| Formula | Space group | System | Method | Remark | Defect formation energy [eV] |
|---|---|---|---|---|---|
| MoSeTe | P$\bar{6}$m2 | neutral Se$_{Te}$ defect, 24-atom cell, from the pure elements | PET-MAD-S 1.6 (machine-learned potential) | doubtful: it includes the strain energy of another functional's geometry | -0.80 |
| HfZrO4 | P-4m2 | neutral Zr interstitial, 24-atom cell, from the pure elements | DFT-PBEsol | doubtful: it includes the strain energy of another functional's geometry | 2.74 |
| ordered WSi$_{1.5}$Ge$_{0.5}$ | Amm2 | neutral V$_{Ge}$ defect, 36-atom cell, from the pure elements | DFT-PBEsol | - | 2.06 |
| AlGa$_{3}$P$_{3}$As | R3m | neutral P$_{As}$ defect, 32-atom cell, from the pure elements | SCAN | doubtful: it includes the strain energy of another functional's geometry | -0.25 |